Computed values

## monoclinic MgB2O4 in #14
DFT-r2SCAN results
density: 3.29 g cm⁻³
E_compound − E_competing phases: 37 meV per atom
atomisation energy per atom: 6.36 eV/atom